First-principles data

| crystal | space group | functional | onset of opposite-spin states below the top of the valence band [eV] | fully spin-polarised energy range at the bottom of the conduction band [eV] |
|---|---|---|---|---|
| C22H32CoN2O10 | P1 | r2SCAN+rVV10 | 0.04 | 1.58 |
| SrFe3O(PO4)3 | P21/m | r2SCAN+U | 0.08 | 0.65 |
| CaCrF5 | P21/c | r2SCAN+U | 2.06 | 1.37 |
| CsRbNpBr6 | P-31c | r2SCAN+U | 0.19 | 0.79 |
| Cs2AcNpSe4 | P2/m | r2SCAN+rVV10 | 1.61 | 0.22 |
| Tl2Nb6VCl18 | R-3 | r2SCAN+U | 0.00 | 0.00 |
| Cs3VBr7 | P4/mbm | r2SCAN+U+rVV10 | 0.02 | 1.07 |
| C10H18Cl4CuN4 | P-1 | r2SCAN+rVV10 | 0.04 | 3.38 |
| Cr2O3 | Ia-3 | r2SCAN+U | 2.06 | 0.54 |
| TlCoSbCl6 | P312 | r2SCAN+U+rVV10 | 0.10 | 0.91 |
| Ca5FeSi6O18 | P-1 | r2SCAN+U | 1.24 | 0.01 |
| Rb2UBr5 | Pnma | r2SCAN+U | 2.16 | 0.60 |
| Mn3Sn3Te2O16 | Cm | r2SCAN+U | 1.18 | 0.01 |
| Tl2Fe(SO4)2·6H2O | P21/c | r2SCAN+U | 1.41 | 0.02 |
| Cs4RbF6 | R-3c | r2SCAN meta-GGA | 0.29 | 6.67 |
| Cs3NaU3Se8 | R-3m | r2SCAN+rVV10 | 1.02 | 0.99 |